{"formula": "amorphous In-Zn mixed oxide with a molar In-to-Zn ratio of 2:1", "case": "O atom (of those within 4 Å) whose 1s level changes most at an O vacancy (charge +2)", "xc": "r²SCAN with half a core hole", "remark": "such values missed their lab check; a learned potential made the glass; some sites aren't minima in HSE06; some sites include a lasting rearrangement of the glass", "⟨E_onset⟩ of the O K edge (mean of 35 sites, σ_abs = 0.25 Mb, broadening 1 eV, aligned to exp. ZnO peak) [eV]": 531.05, "lowest O K-edge XAS onset energy among 35 sites (at a cross section of 0.25 Mb, broadened by 1 eV, aligned to the experimental ZnO peak) [eV]": 530.63, "highest O K-edge XAS onset energy among 35 sites (at a cross section of 0.25 Mb, broadened by 1 eV, aligned to the experimental ZnO peak) [eV]": 531.76, "1σ width of the distribution of O K-edge absorption onset energies over 35 sites [eV]": 0.26, "mean O K-edge onset energy of the 4 sites coordinated by 2 In and 1 Zn (at a cross section of 0.25 Mb, 1 eV broadening, aligned to the experimental ZnO peak) [eV]": 530.96, "mean O K-edge onset energy of the 3 sites coordinated by 2 In and 2 Zn (at a cross section of 0.25 Mb, 1 eV broadening, aligned to the experimental ZnO peak) [eV]": 531.11}
{"formula": "amorphous Ga-Zn oxide (Ga:Zn = 1:1)", "case": "O atom (neighbours Ga at 1.88 Å (which has 4 O), Zn at 1.93 Å (4 O), Ga at 1.96 Å (5 O)), defect-free, quenched sample 1, 1 eV broadening, energy scale calibrated to ZnO's measured peak", "xc": "LAK with a full core hole on r²SCAN geometries", "remark": "such values missed their lab check; a learned potential made the glass", "O K-edge XANES onset energy at σ = 0.25 Mb [eV]": 532.20, "intensity-weighted mean energy of the O K-edge absorption (528–548 eV) [eV]": 538.70, "location of the 1st of 4 maxima in the O K-edge absorption cross-section [eV]": 533.9, "energy of the 2nd of 4 maxima in the oxygen K-edge X-ray absorption spectrum [eV]": 535.8, "O K-edge XANES peak position (peak 3 of 4) [eV]": 540.6, "energy of the 4th of 4 peaks in the oxygen K-edge X-ray absorption spectrum [eV]": 546.7}
{"formula": "amorphous In-Ga oxide (In:Ga = 1:5)", "case": "O atom (neighbours Ga at 1.83 Å (which has 4 O), Ga at 2.01 Å (5 O), In at 2.24 Å (5 O); 3.27 Å from the defect) at an O vacancy (charge 0; the missing O was bonded to 2 In and 2 Ga; nearest metals In at 2.0 Å, In at 2.0 Å, Ga at 2.1 Å, Ga at 2.5 Å and Ga at 3.1 Å), 1 eV broadening, energy scale calibrated to ZnO's measured peak", "xc": "r²SCAN with a full core hole", "remark": "such values missed their lab check; a learned potential made the glass", "O K-edge XANES onset energy at σ = 0.25 Mb [eV]": 531.72, "intensity-weighted mean energy of the O K-edge absorption (528–548 eV) [eV]": 538.51, "location of the 1st of 2 maxima in the O K-edge absorption cross-section [eV]": 534.2, "energy of the 2nd of 2 maxima in the oxygen K-edge X-ray absorption spectrum [eV]": 540.5}
{"formula": "amorphous In-Ga mixed oxide with a molar In-to-Ga ratio of 1:1", "case": "O atom (neighbours Ga at 1.94 Å (which has 4 O), Ga at 1.97 Å (5 O), In at 2.04 Å (4 O)), defect-free quenched configuration #7, spectral broadening 1 eV, measured ZnO peak used as the energy calibration standard", "xc": "LAK with a full core hole on r²SCAN geometries", "remark": "such values missed their lab check; a learned potential made the glass", "O K-edge XANES onset energy at σ = 0.25 Mb [eV]": 530.60, "intensity-weighted mean energy of the O K-edge absorption (528–548 eV) [eV]": 538.77, "location of the 1st of 3 maxima in the O K-edge absorption cross-section [eV]": 531.1, "energy of the 2nd of 3 maxima in the oxygen K-edge X-ray absorption spectrum [eV]": 534.6, "O K-edge XANES peak position (peak 3 of 3) [eV]": 541.1}
{"formula": "amorphous Ga-Zn oxide (Ga:Zn = 1:2)", "case": "O atom (neighbours Ga at 1.81 Å (which has 3 O), Ga at 1.85 Å (4 O), Zn at 1.92 Å (3 O); 2.54 Å from the defect) at an O vacancy (charge 0; the missing O was bonded to 3 Ga and 1 Zn; nearest metals Ga at 1.6 Å, Ga at 1.7 Å, Ga at 2.1 Å, Zn at 2.4 Å and Ga at 3.1 Å), 1 eV broadening, energy scale calibrated to ZnO's measured peak", "xc": "r²SCAN with half a core hole", "remark": "such values missed their lab check; a learned potential made the glass", "O K-edge XANES onset energy at σ = 0.25 Mb [eV]": 532.19, "intensity-weighted mean energy of the O K-edge absorption (528–548 eV) [eV]": 539.41, "location of the 1st of 3 maxima in the O K-edge absorption cross-section [eV]": 537.1, "energy of the 2nd of 3 maxima in the oxygen K-edge X-ray absorption spectrum [eV]": 542.4, "O K-edge XANES peak position (peak 3 of 3) [eV]": 545.8}
{"formula": "amorphous phase of InGaZnO4 (3 K/ps quench)", "case": "O atom (neighbours Ga at 1.83 Å (which has 4 O), Zn at 2.11 Å (5 O), In at 2.24 Å (6 O), In at 2.33 Å (6 O)), defect-free quenched configuration #6, spectral broadening 1 eV, measured ZnO peak used as the energy calibration standard", "xc": "LAK with a full core hole on r²SCAN geometries", "remark": "such values missed their lab check; a learned potential made the glass", "O K-edge XANES onset energy at σ = 0.25 Mb [eV]": 532.37, "intensity-weighted mean energy of the O K-edge absorption (528–548 eV) [eV]": 538.15, "location of the 1st of 3 maxima in the O K-edge absorption cross-section [eV]": 534.6, "energy of the 2nd of 3 maxima in the oxygen K-edge X-ray absorption spectrum [eV]": 537.5, "O K-edge XANES peak position (peak 3 of 3) [eV]": 545.4}
{"formula": "amorphous Ga-Zn mixed oxide with a molar Ga-to-Zn ratio of 2:1", "case": "O atom (neighbours Ga at 1.86 Å (which has 4 O), Ga at 1.86 Å (4 O), Ga at 2.04 Å (5 O)), defect-free quenched configuration #7, spectral broadening 1 eV, measured ZnO peak used as the energy calibration standard", "xc": "r²SCAN with a full core hole", "remark": "such values missed their lab check; a learned potential made the glass", "O K-edge XANES onset energy at σ = 0.25 Mb [eV]": 532.61, "intensity-weighted mean energy of the O K-edge absorption (528–548 eV) [eV]": 538.63, "O K-edge absorption peak energy (single peak) [eV]": 534.9}
{"formula": "amorphous Ga-Zn oxide (Ga:Zn = 1:5)", "case": "O atom (of a hydroxyl; neighbours Zn at 2.01 Å (which has 4 O), Zn at 2.01 Å (4 O), Zn at 2.04 Å (4 O); H at 0.977 Å; 0.98 Å from the defect) at interstitial H (charge +1; as a hydroxyl; nearest metals Zn at 2.4 Å, Zn at 2.5 Å, Zn at 2.6 Å, Zn at 2.6 Å and Ga at 2.8 Å), 1 eV broadening, energy scale calibrated to ZnO's measured peak", "xc": "r²SCAN with a full core hole", "remark": "such values missed their lab check; a learned potential made the glass", "O K-edge XANES onset energy at σ = 0.25 Mb [eV]": 533.97, "intensity-weighted mean energy of the O K-edge absorption (528–548 eV) [eV]": 539.47, "O K-edge absorption peak energy (single peak) [eV]": 538.7}
{"formula": "amorphous In-Ga oxide (In:Ga = 2:1)", "case": "O atom (neighbours Ga at 1.89 Å (which has 4 O), Ga at 1.94 Å (4 O), In at 2.39 Å (6 O); 3.24 Å from the defect) at an O vacancy (charge 0; the missing O was bonded to 1 In and 2 Ga; nearest metals In at 1.7 Å, Ga at 1.8 Å, Ga at 2.5 Å, Ga at 3.3 Å and In at 3.4 Å), 1 eV broadening, energy scale calibrated to ZnO's measured peak", "xc": "r²SCAN with half a core hole", "remark": "such values missed their lab check; a learned potential made the glass; includes a lasting rearrangement of the glass", "O K-edge XANES onset energy at σ = 0.25 Mb [eV]": 531.59, "intensity-weighted mean energy of the O K-edge absorption (528–548 eV) [eV]": 538.64, "location of the 1st of 3 maxima in the O K-edge absorption cross-section [eV]": 533.9, "energy of the 2nd of 3 maxima in the oxygen K-edge X-ray absorption spectrum [eV]": 538.2, "O K-edge XANES peak position (peak 3 of 3) [eV]": 544.6}
{"formula": "amorphous In-Zn oxide (In:Zn = 5:1)", "case": "O atom (neighbours In at 2.19 Å (which has 5 O), In at 2.22 Å (5 O), In at 2.23 Å (5 O), In at 2.44 Å (6 O)), defect-free, quenched sample 4, 1 eV broadening, energy scale calibrated to ZnO's measured peak", "xc": "LAK with a full core hole on r²SCAN geometries", "remark": "such values missed their lab check; a learned potential made the glass", "O K-edge XANES onset energy at σ = 0.25 Mb [eV]": 531.50, "intensity-weighted mean energy of the O K-edge absorption (528–548 eV) [eV]": 537.73, "O K-edge absorption peak energy (single peak) [eV]": 534.0}
{"formula": "amorphous In-Ga-Zn oxide (In:Ga:Zn = 5:1:6)", "case": "O atom (neighbours Zn at 1.91 Å (which has 4 O), In at 2.06 Å (5 O), In at 2.16 Å (6 O)), defect-free, quenched sample 7, 1 eV broadening, energy scale calibrated to ZnO's measured peak", "xc": "LAK with a full core hole on r²SCAN geometries", "remark": "such values missed their lab check; a learned potential made the glass", "O K-edge XANES onset energy at σ = 0.25 Mb [eV]": 531.50, "intensity-weighted mean energy of the O K-edge absorption (528–548 eV) [eV]": 538.03, "location of the 1st of 2 maxima in the O K-edge absorption cross-section [eV]": 533.9, "energy of the 2nd of 2 maxima in the oxygen K-edge X-ray absorption spectrum [eV]": 537.3}
{"formula": "amorphous In-Ga-Zn oxide (In:Ga:Zn = 1:3:2)", "case": "O atom (neighbours Ga at 1.85 Å (which has 4 O), Ga at 1.90 Å (4 O), Zn at 1.92 Å (4 O); 2.28 Å from the defect) at an O vacancy (charge 0; the missing O was bonded to 1 In, 1 Ga and 2 Zn; nearest metals In at 1.5 Å, Zn at 1.8 Å, Ga at 2.0 Å, Zn at 2.5 Å and Ga at 3.6 Å), 1 eV broadening, energy scale calibrated to ZnO's measured peak", "xc": "r²SCAN with a full core hole", "remark": "such values missed their lab check; a learned potential made the glass", "O K-edge XANES onset energy at σ = 0.25 Mb [eV]": 532.31, "intensity-weighted mean energy of the O K-edge absorption (528–548 eV) [eV]": 538.63, "location of the 1st of 2 maxima in the O K-edge absorption cross-section [eV]": 534.3, "energy of the 2nd of 2 maxima in the oxygen K-edge X-ray absorption spectrum [eV]": 541.7}
{"formula": "amorphous In-Zn oxide (In:Zn = 1:5)", "case": "O atom (neighbours Zn at 1.96 Å (which has 4 O), Zn at 2.01 Å (4 O), Zn at 2.06 Å (4 O), Zn at 2.08 Å (5 O)), defect-free, quenched sample 3, 1 eV broadening, energy scale calibrated to ZnO's measured peak", "xc": "LAK with a full core hole on r²SCAN geometries", "remark": "such values missed their lab check; a learned potential made the glass", "O K-edge XANES onset energy at σ = 0.25 Mb [eV]": 531.65, "intensity-weighted mean energy of the O K-edge absorption (528–548 eV) [eV]": 538.29, "location of the 1st of 3 maxima in the O K-edge absorption cross-section [eV]": 533.6, "energy of the 2nd of 3 maxima in the oxygen K-edge X-ray absorption spectrum [eV]": 536.2, "O K-edge XANES peak position (peak 3 of 3) [eV]": 541.9}
{"formula": "a-InGaZnO (In:Ga:Zn = 2:3:1)", "case": "O atom (neighbours Ga at 1.84 Å (which has 4 O), Ga at 1.84 Å (5 O), In at 2.21 Å (6 O)), defect-free quenched configuration #2, spectral broadening 1 eV, measured ZnO peak used as the energy calibration standard", "xc": "LAK with a full core hole on r²SCAN geometries", "remark": "such values missed their lab check; a learned potential made the glass", "O K-edge XANES onset energy at σ = 0.25 Mb [eV]": 532.08, "intensity-weighted mean energy of the O K-edge absorption (528–548 eV) [eV]": 538.73, "location of the 1st of 3 maxima in the O K-edge absorption cross-section [eV]": 533.8, "energy of the 2nd of 3 maxima in the oxygen K-edge X-ray absorption spectrum [eV]": 538.2, "O K-edge XANES peak position (peak 3 of 3) [eV]": 541.0}
{"formula": "amorphous In-Ga-Zn oxide (In:Ga:Zn = 1:4:1)", "case": "O atom (of a hydroxyl; neighbours Ga at 1.91 Å (which has 4 O), Ga at 1.93 Å (5 O); H at 0.983 Å; 0.98 Å from the defect) at interstitial H (charge +1; as a hydroxyl; nearest metals Ga at 2.4 Å, Ga at 2.4 Å, Ga at 2.8 Å, Zn at 2.9 Å and Ga at 3.0 Å), 1 eV broadening, energy scale calibrated to ZnO's measured peak", "xc": "LAK with a full core hole on r²SCAN geometries", "remark": "such values missed their lab check; a learned potential made the glass", "O K-edge XANES onset energy at σ = 0.25 Mb [eV]": 534.49, "intensity-weighted mean energy of the O K-edge absorption (528–548 eV) [eV]": 539.64, "O K-edge absorption peak energy (single peak) [eV]": 537.5}
{"formula": "amorphous Ga-Zn mixed oxide with a molar Ga-to-Zn ratio of 5:1", "case": "O atom (neighbours Ga at 1.89 Å (which has 5 O), Ga at 1.92 Å (5 O), Ga at 2.04 Å (5 O)), defect-free quenched configuration #7, spectral broadening 1 eV, measured ZnO peak used as the energy calibration standard", "xc": "r²SCAN with a full core hole", "remark": "such values missed their lab check; a learned potential made the glass", "O K-edge XANES onset energy at σ = 0.25 Mb [eV]": 532.12, "intensity-weighted mean energy of the O K-edge absorption (528–548 eV) [eV]": 538.87, "location of the 1st of 2 maxima in the O K-edge absorption cross-section [eV]": 534.1, "energy of the 2nd of 2 maxima in the oxygen K-edge X-ray absorption spectrum [eV]": 541.5}
{"formula": "a-InGaZnO (In:Ga:Zn = 1:2:1)", "case": "O atom (neighbours Ga at 1.82 Å (which has 4 O), Ga at 1.87 Å (4 O), In at 2.27 Å (6 O); 2.66 Å from the defect) at an O vacancy (charge +2; the missing O was bonded to 2 Ga and 1 Zn; nearest metals Ga at 2.5 Å, Zn at 2.7 Å, Ga at 2.7 Å, Ga at 2.9 Å and Ga at 3.1 Å), 1 eV smearing, energy calibration from the experimental ZnO peak position", "xc": "r²SCAN with a full core hole", "remark": "such values missed their lab check; a learned potential made the glass", "O K-edge XANES onset energy at σ = 0.25 Mb [eV]": 532.32, "intensity-weighted mean energy of the O K-edge absorption (528–548 eV) [eV]": 538.15, "location of the 1st of 2 maxima in the O K-edge absorption cross-section [eV]": 534.0, "energy of the 2nd of 2 maxima in the oxygen K-edge X-ray absorption spectrum [eV]": 537.3}
{"formula": "amorphous In-Ga-Zn oxide (In:Ga:Zn = 2:1:3)", "case": "O atom (neighbours Ga at 1.87 Å (which has 5 O), Zn at 1.97 Å (4 O), In at 2.18 Å (6 O), In at 2.49 Å (6 O)), defect-free, quenched sample 6, 1 eV broadening, energy scale calibrated to ZnO's measured peak", "xc": "r²SCAN with half a core hole", "remark": "such values missed their lab check; a learned potential made the glass", "O K-edge XANES onset energy at σ = 0.25 Mb [eV]": 531.42, "intensity-weighted mean energy of the O K-edge absorption (528–548 eV) [eV]": 539.31, "location of the 1st of 4 maxima in the O K-edge absorption cross-section [eV]": 534.6, "energy of the 2nd of 4 maxima in the oxygen K-edge X-ray absorption spectrum [eV]": 537.4, "O K-edge XANES peak position (peak 3 of 4) [eV]": 540.3, "energy of the 4th of 4 peaks in the oxygen K-edge X-ray absorption spectrum [eV]": 543.7}
{"formula": "amorphous In-Ga-Zn oxide (In:Ga:Zn = 3:1:2)", "case": "O atom (neighbours Zn at 1.87 Å (which has 4 O), Ga at 1.97 Å (5 O), In at 2.13 Å (6 O), In at 2.34 Å (7 O)), defect-free, quenched sample 6, 1 eV broadening, energy scale calibrated to ZnO's measured peak", "xc": "r²SCAN with a full core hole", "remark": "such values missed their lab check; a learned potential made the glass", "O K-edge XANES onset energy at σ = 0.25 Mb [eV]": 532.28, "intensity-weighted mean energy of the O K-edge absorption (528–548 eV) [eV]": 539.05, "location of the 1st of 2 maxima in the O K-edge absorption cross-section [eV]": 534.2, "energy of the 2nd of 2 maxima in the oxygen K-edge X-ray absorption spectrum [eV]": 544.0}
{"formula": "a-InGaZnO (In:Ga:Zn = 2:1:2)", "case": "O atom (neighbours Ga at 1.89 Å (which has 5 O), Ga at 1.92 Å (5 O), In at 2.17 Å (5 O)), defect-free quenched configuration #6, spectral broadening 1 eV, measured ZnO peak used as the energy calibration standard", "xc": "LAK with a full core hole on r²SCAN geometries", "remark": "such values missed their lab check; a learned potential made the glass", "O K-edge XANES onset energy at σ = 0.25 Mb [eV]": 531.74, "intensity-weighted mean energy of the O K-edge absorption (528–548 eV) [eV]": 538.73, "location of the 1st of 3 maxima in the O K-edge absorption cross-section [eV]": 534.3, "energy of the 2nd of 3 maxima in the oxygen K-edge X-ray absorption spectrum [eV]": 539.7, "O K-edge XANES peak position (peak 3 of 3) [eV]": 546.5}
{"formula": "a-InGaZnO (In:Ga:Zn = 3:1:1)", "case": "O atom (neighbours Ga at 1.84 Å (which has 4 O), In at 2.17 Å (6 O), In at 2.19 Å (6 O)), defect-free quenched configuration #8, spectral broadening 1 eV, measured ZnO peak used as the energy calibration standard", "xc": "r²SCAN with a full core hole", "remark": "such values missed their lab check; a learned potential made the glass", "O K-edge XANES onset energy at σ = 0.25 Mb [eV]": 532.17, "intensity-weighted mean energy of the O K-edge absorption (528–548 eV) [eV]": 537.98, "location of the 1st of 2 maxima in the O K-edge absorption cross-section [eV]": 534.1, "energy of the 2nd of 2 maxima in the oxygen K-edge X-ray absorption spectrum [eV]": 536.8}
{"formula": "amorphous In-Ga mixed oxide with a molar In-to-Ga ratio of 1:2", "case": "O atom (neighbours Ga at 1.84 Å (which has 4 O), Ga at 1.87 Å (5 O), Ga at 1.89 Å (6 O)), defect-free quenched configuration #6, spectral broadening 1 eV, measured ZnO peak used as the energy calibration standard", "xc": "r²SCAN with half a core hole", "remark": "such values missed their lab check; a learned potential made the glass", "O K-edge XANES onset energy at σ = 0.25 Mb [eV]": 533.00, "intensity-weighted mean energy of the O K-edge absorption (528–548 eV) [eV]": 540.00, "location of the 1st of 2 maxima in the O K-edge absorption cross-section [eV]": 534.8, "energy of the 2nd of 2 maxima in the oxygen K-edge X-ray absorption spectrum [eV]": 541.9}
{"formula": "amorphous In-Ga oxide (In:Ga = 3:1)", "case": "O atom (neighbours Ga at 1.93 Å (which has 4 O), In at 2.13 Å (5 O), In at 2.27 Å (6 O), In at 2.29 Å (6 O)), defect-free, quenched sample 5, 1 eV broadening, energy scale calibrated to ZnO's measured peak", "xc": "r²SCAN with a full core hole", "remark": "such values missed their lab check; a learned potential made the glass", "O K-edge XANES onset energy at σ = 0.25 Mb [eV]": 532.05, "intensity-weighted mean energy of the O K-edge absorption (528–548 eV) [eV]": 538.22, "location of the 1st of 2 maxima in the O K-edge absorption cross-section [eV]": 533.8, "energy of the 2nd of 2 maxima in the oxygen K-edge X-ray absorption spectrum [eV]": 538.2}
{"formula": "amorphous In-Ga-Zn oxide (In:Ga:Zn = 3:2:1)", "case": "O atom (neighbours Ga at 1.89 Å (which has 4 O), Zn at 2.05 Å (5 O), Ga at 2.08 Å (5 O), In at 2.14 Å (5 O)), defect-free, quenched sample 5, 1 eV broadening, energy scale calibrated to ZnO's measured peak", "xc": "r²SCAN with a full core hole", "remark": "such values missed their lab check; a learned potential made the glass", "O K-edge XANES onset energy at σ = 0.25 Mb [eV]": 532.71, "intensity-weighted mean energy of the O K-edge absorption (528–548 eV) [eV]": 538.50, "location of the 1st of 2 maxima in the O K-edge absorption cross-section [eV]": 534.7, "energy of the 2nd of 2 maxima in the oxygen K-edge X-ray absorption spectrum [eV]": 537.7}